CdPd2Ba2 (space group Immm), (011) surface by r2SCAN → surface energy σ 0.5 J m⁻²
V2ZrScSi2 (space group P4mm), (001) surface by r2SCAN → surface energy σ 1.5 J m⁻²
Cu3Pd (space group Fm-3m), (110) surface by PBE → surface energy σ 1.3 J m⁻²
B2 LaMg (space group Pm-3m), (210) surface by PBE → surface energy σ 0.9 J m⁻²